Simulation summary

* oxygen vacancy in amorphous tin–zinc oxide (Sn:Zn atomic ratio 1:1), sample of 24 electron-trapping sites, Fermi energy at the conduction band edge: DD-PBE0 (remark: a learned potential made the glass; not checked against measurements) proportion of sites with equilibrium charge state 0 83 %, proportion of sites with equilibrium charge state +2 17 %
* β-Si3N4(0001) with 6.0 OH and 6.0 NH per nm², band of the antisymmetric C-H stretch of CH3 bonded to Si (6 modes per cell) at the reacting site after the step O-H* + SiMe3(NMe2) → O-SiMe3* + HNMe2, 1.5 nm² cell: DFT (PBEsol) (remark: not checked against measurements; the product may have lower forms; rough, from few k-points) infrared band strength per cell, summed over the two in-plane axes 5.2 km/mol
* clean anatase TiO₂(101) surface, N atom (bonded to N, and to Ti of the surface) of intact adsorbed N2O, surface coverage 0.86 nm⁻²: r2SCAN on r2SCAN+rVV10 geometries ground-state partial charge on N from Bader analysis 0.28 e
* Re (P63/mmc), Ti on Re's site at the I2 stacking fault on (0001): r2SCAN meta-GGA Q_Bader(Ti), site nearest the fault plane 1.42 e, d_min(Ti–X) at the site nearest the fault plane, X = any neighboring atom 2.763 Å, Q_Bader(Ti), far from the fault 1.42 e, dNN(Ti) far from the fault 2.776 Å, defect relaxation volume away from the fault, in the bulk-like region 1.8 Å3
* gaseous ZnH(iPr), name: hydrido(isopropyl)zinc: binary-encounter-Bethe (BEB) theory on G0W0 levels//ωB97X-D3(BJ) (remark: this method missed its lab check) maximum total electron ionization cross section σ_max 12.5 Å²
* carborundum (P6₃mc), C recoil, one simulation of a 67.5 eV primary knock-on atom with 4 bonds to Si on one of the crystallographically distinct 4H sites, supercell of 192 atoms at 0 K, launched in the [0.01 0.04 -0.05 1] direction, 69° from head-on to a bonded atom, along a line missing the silicon atom 3.1 Å ahead by 0.1 Å: r2SCAN molecular dynamics time of maximum E_pot 51.4 fs, PKA displacement at the potential energy maximum 1.75 Å, d_min(C–C) reached in the cell 1.26 Å, closest approach between any carbon atom and any silicon atom in the cell 0.98 Å, d_min(Si–Si) reached in the cell 1.91 Å
* amorphous InGaZnO₄ generated with a cooling rate of 3 K/ps, Zn atom (neighbours O at 2.02, 2.06, 2.07 and 2.12 Å; H at 1.72 Å; nearest metal Zn at 2.82 Å; 1.72 Å from the defect) at an O vacancy with one H 4.4 Å away (charge +1; as H on metal; the missing O was bonded to 2 Ga and 1 Zn; the metals nearest to the vacant site are Ga at 1.8 Å, Ga at 2.0 Å, Zn at 2.7 Å, Zn at 2.9 Å and Zn at 3.2 Å): r2SCAN ΔSCF (remark: not checked against measurements; a learned potential made the glass; without the cell's charged background, about 0.2 eV higher per unit of positive charge) Zn 2p XPS binding energy shift vs. the mean over Zn atoms in the defect-free film -0.08 eV
* gas-phase oxidative addition Rh(EtCp)(CO) + PH3 → RhH(EtCp)(PH2)(CO): collision theory for hard spheres 5 Å across (remark: not checked against measurements; no saddle was found, and the real rate may be far lower; may be far slower at low pressure) log10 rate constant (upper bound, cm3 molecule-1 s-1, 100 °C, high-P limit) -9.4, log10 rate constant (upper bound, cm3 molecule-1 s-1, 200 °C, high-P limit) -9.3, log10 rate constant (upper bound, cm3 molecule-1 s-1, 300 °C, high-P limit) -9.3, log10 rate constant (upper bound, cm3 molecule-1 s-1, 400 °C, high-P limit) -9.3
* trinickel silicide (Pm3̄m), W_Ni: PBEsol on r2SCAN geometries (remark: not checked against measurements) solution energy of W relative to bulk W and bulk Ni 1.87 eV
* amorphous oxide of In and Zn in the atomic ratio 2:1, O atom (bonded to 5 In; to 4 In without the defect; 3.37 Å from the defect) at interstitial H (charge +1; as a hydroxyl; nearest metals In at 2.6 Å, In at 2.7 Å, In at 3.0 Å, In at 3.1 Å and In at 3.1 Å): r2SCAN meta-GGA (remark: not checked against measurements; a learned potential made the glass; includes a lasting rearrangement of the glass; without the cell's charged background, about 0.2 eV higher per unit of positive charge; with the core hole its sign may differ) O 1s binding energy shift in the initial-state approximation, relative to the O mean in the pristine film -0.20 eV, change in the atom's initial-state O 1s binding energy on introducing the defect -0.27 eV
* gallium(III) arsenide (F4̄3m), Cu interstitial at the Ga core of the perfect 60° dislocation, Burgers vector 1/2⟨110⟩, line along ⟨110⟩, glide plane (111), core structure: glide set, with a 5/7 ring and a single period, one defect per 16.0 Å of line: HSE06 on r2SCAN geometries (remark: the same calculation in r2SCAN missed its lab check in Si; includes the potential of a charged line, which depends on the cell) dislocation binding energy for a Fermi level 0.17 eV above the valence band maximum, positive if attractive 0.21 eV, dislocation binding energy for a Fermi level 1.08 eV above the valence band maximum, positive if attractive 1.19 eV
* purple gold (Fm3̄m), vanadium diffusion via vacancies, replacing aluminum, with an aluminum-site vacancy as its partner: r2SCAN meta-GGA (remark: not checked against measurements; activation energies built on it missed their lab check) barrier to long-range 3D migration 1.14 eV, E_saddle,max (solute hops) − E_min (solute–vacancy pair) 1.10 eV
* excess Ir atom in a SiC:H dielectric with 42% H, Fermi level in the centre of the gap: r2SCAN+rVV10 on r2SCAN geometries (remark: not checked against measurements; the glass is a bond-switching model; no lower charge was tried) thermodynamically stable charge state -1 e
* F-43m AlAs host with magnesium incorporated at 3.12% of the aluminum lattice positions (6.8×10²⁰ cm⁻³), periodically repeated neutral dopants, lattice constants fixed at the undoped r2SCAN values, no SOC: TASK on r2SCAN geometries (remark: the same calculation in HSE06 missed its lab check) theoretical doping-induced change in the separation of the host-like conduction and valence band edges -0.025 eV
* α-cristobalite SiO₂(101) with 4.9 NH₂ per nm², etch step (*O)3Si(OH) + H2O(g) → (*O)2Si(OH)2 + *OH (H2O breaking the Si-O back bond), periodic slab with a lateral area of 1.63 nm²: HSE06-D3(BJ)//r2SCAN+rVV10 (remark: the surface is metastable, as it has a lower form) theoretical initial thin-slab band gap including surface states 6.18 eV, slab HOMO energy vs. vacuum before the reaction step -6.90 eV, lowest unoccupied level of the slab relative to the vacuum level before reaction -0.72 eV, theoretical thin-slab band gap including surface states at the transition state 6.08 eV, theoretical thin-slab energy gap with the products still on the surface, taking surface states into account 6.17 eV
* the reaction MoH2Cp2* + O* → MoH2(cyclo[CCHCHCHCH])(Cp)* + OH* on Mo(321) precovered with 10.8 O per nm², 1.67 nm² cell: r2SCAN+rVV10//rev-vdW-DF2 (remark: the same calculation in rev-vdW-DF2 missed its lab check on clean surfaces' barriers; the barrier may be far too high, as the path may not begin at the reactant's lowest pose; the clean surface's cell may differ in width; it binds differently on the clean surface) ΔEa,app (covered − clean), with gas-phase reference states 3.75 eV
* amorphous GeSe2, one Ne atom, at one cell's lowest site, centred 3.33 Å from the nearest atom of the undisturbed glass, closest contact Ne to Se 3.34 Å, at rest: r2SCAN+rVV10 (remark: a learned potential made the glass) guest harm. vib. freq. (highest, glass fixed) 80 cm^-1, 2nd highest harmonic normal-mode frequency of the gas species with the glass network fixed 60 cm^-1, 3rd highest harmonic vibrational wavenumber of the guest in the rigid glass 50 cm^-1
* bimolecular gas-phase exchange reaction SiH(CH₃)₃ + SiH₃N(CH₃)₂ → SiH(CH₃)₂(N(CH₃)₂) + SiH₃CH₃: transition-state theory with Eckart tunneling on CCSD(T)//ωB97X-D3(BJ) (remark: not checked against measurements) log₁₀[k∞(100 °C)/(cm³ molec⁻¹ s⁻¹)] -43.4, log₁₀[k∞(200 °C)/(cm³ molec⁻¹ s⁻¹)] -37.7, log₁₀[k∞(300 °C)/(cm³ molec⁻¹ s⁻¹)] -34.0, log₁₀[k∞(400 °C)/(cm³ molec⁻¹ s⁻¹)] -31.3
* one Ar atom on free-standing graphene with a trivacancy: RPBE-D3(0) on r2SCAN+rVV10 geometries (remark: r2SCAN+rVV10 missed its lab check on the few such cases measured; partly strain, at r2SCAN+rVV10's lattice constant) permeation transition-state energy relative to the gas phase 5.39 eV
* amorphous In-Ga-Zn oxide (In:Ga:Zn = 1:1:4), O atom (bonded to 1 In and 3 Zn; 3.77 Å from the defect) at an O vacancy holding one H (charge +1; as H on metal; the missing O was bonded to 2 In and 2 Zn; nearest metals In at 1.9 Å, Zn at 2.0 Å, Zn at 2.2 Å, In at 3.0 Å and Ga at 3.0 Å): r2SCAN meta-GGA (remark: such values missed their lab check; a learned potential made the glass) C_Q(¹⁷O) 2.69 MHz, electric-field-gradient (EFG) asymmetry η 0.21
* the reaction SiH2Cl2* → SiHCl2* + H* on Si-terminated IrSi(011) (axes b < a < c) precovered with 19.1 Ir per nm², 1.57 nm² cell: rev-vdW-DF2 (remark: not checked against measurements; the surface itself rearranges; it may split as it lands; an adsorbed state may be short-lived) ΔrE for separately adsorbed species -1.98 eV
* ordered Ga₀.₅Al₀.₅Sb (P4̄m2), Arᵢ, chemically ordered alloy, elemental reservoirs (Δμi = 0 for all species): rev-vdW-DF2 with HSE06 band edges (remark: a lower state may be missing; not checked against measurements) midgap formation energy 2.93 eV, stable charge state q at midgap EF 0.00 e
* amorphous phase of In-Ga-Zn-O with 1:2:1 cation stoichiometry, In atom (neighbours O at 2.10, 2.12, 2.14, 2.22, 2.24 and 2.32 Å; nearest metal In at 3.07 Å; 2.73 Å from the defect) at interstitial H (charge +1; as a hydroxyl; nearest metals Zn at 2.4 Å, Ga at 2.4 Å, In at 2.6 Å, In at 2.6 Å and In at 2.7 Å): LAK on r2SCAN geometries (remark: such values missed their lab check, which had only other elements; a learned potential made the glass; the sign means little, as η is near 1) C_Q(¹¹⁵In) 196 MHz, electric-field-gradient (EFG) asymmetry η 0.97
* amorphous oxide of Ga and Zn in the atomic ratio 2:1, Ga atom (bonded to 4 O; 3.12 Å from the defect) at an O vacancy holding one H (charge +1; as H on metal; the missing O was bonded to 2 Ga and 1 Zn; nearest metals Zn at 1.9 Å, Ga at 2.0 Å, Ga at 2.5 Å, Ga at 3.1 Å and Ga at 3.2 Å): r2SCAN meta-GGA (remark: not checked against measurements; a learned potential made the glass; without the cell's charged background, about 0.2 eV higher per unit of positive charge; with the core hole its sign may differ) Ga 1s binding energy shift in the initial-state approximation, relative to the Ga mean in the pristine film 0.42 eV, change in the atom's initial-state Ga 1s binding energy on introducing the defect 0.22 eV
* amorphous phase of Ru₃₀Si₄₅O₂₅, rapidly cooled from the liquid state: r2SCAN on PBEsol geometries (remark: its elements have begun to separate, so it may depend on the cell's size; a learned potential made the glass) DOS(EF) 0.25 states/(eV atom)
* cubic diamond (carbon), Re_C, charge 0, spin 1/2, about D2d symmetry, nucleus: C with 4 C at 1.54 to 1.56 Å, 2.97 Å from the atom with the most spin, mean of 4 alike: PBEsol on HSE06 geometries isotropic ¹³C hyperfine coupling constant 0.59 MHz, ¹³C anisotropic hyperfine parameter b (A∥ = a + 2b) 0.73 MHz, net spin within the atom's Voronoi cell 0.003 electrons
* MgZn3Se4 (P-43m), Er on Mg's site, an ordered alloy, with the pure elements as reservoirs: r2SCAN with HSE06 band edges (remark: the guest's 4f shell is frozen; not checked against measurements) midgap formation energy -0.82 eV, stable charge state q at midgap EF 1 e
* an extra Rh atom in amorphous SiO2 of low density, mean over cells' lowest sites: HSE06 on r2SCAN geometries (remark: not checked against measurements; the glass is a bond-switching model) double donor level (+/2+) above Ev 1.33 eV, donor level (0/+) above Ev 4.27 eV, acceptor level (−/0) above Ev 5.70 eV
* substitutional Mg at the Hf site in amorphous HfO₂ between two Ru(0001) electrodes, interface 1, 2.9 Å from the electrode's outermost plane, site bonded to 5 O and 3 Ru, 10.5×10¹³ /cm²: DFT (PBEsol) (remark: one site in one model) ΔN_Bader of the electrode due to the defect (positive for electrons gained) -0.69, qB(Mg), the net Bader charge 1.73 e
* amorphous oxide of In and Ga in the atomic ratio 1:1, O atom (bonded to 3 Ga at 1.84 to 1.94 Å), pristine, quenched model 8: r2SCAN meta-GGA (remark: such values missed their lab check; a learned potential made the glass) C_Q(¹⁷O) 4.69 MHz, electric-field-gradient (EFG) asymmetry η 0.69
* amorphous In-Ga-Zn oxide (In:Ga:Zn = 3:2:1), O atom (neighbours Ga at 1.86 Å (which has 4 O), In at 2.11 Å (5 O), In at 2.20 Å (6 O)), defect-free, quenched sample 5, 1 eV broadening, energy scale calibrated to ZnO's measured peak: r2SCAN with half a core hole (remark: such values missed their lab check; a learned potential made the glass) O K-edge absorption onset at a cross section of 0.25 Mb 531.77 eV, centre of gravity of the oxygen K-edge X-ray absorption spectrum over 528–548 eV 538.46 eV, energy of the 1st of 4 peaks in the oxygen K-edge X-ray absorption spectrum 534.2 eV, absorption peak position E_peak at the O K edge (peak 2 of 4) 536.8 eV, photon energy at the 3rd of 4 O K-edge absorption maxima 541.6 eV, O K-edge XANES peak energy (peak 4 of 4) 544.0 eV
* OH added to a Si dangling bond backed by two N and one O, near the interface between Si₂N₂O and the (001) face of Si, depth in a-Si₂N₂O = 3.4 Å, relative to interface 2: r2SCAN meta-GGA (remark: one site in one model; the site was built around H, so may be tight; a lower structure may be missing; the passivant also bonds to other atoms; not checked against measurements) binding energy (positive if bound) relative to a free OH radical, charge 0 before and after 4.80 eV, E_bind (> 0 for bound) with respect to free OH•, EF at VBM(Si) 3.45 eV, OH-radical binding energy, positive if bound, Fermi level at the gap center of Si 3.83 eV, Eb (>0 bound, free OH radical reference) with EF at the CBM of Si 4.21 eV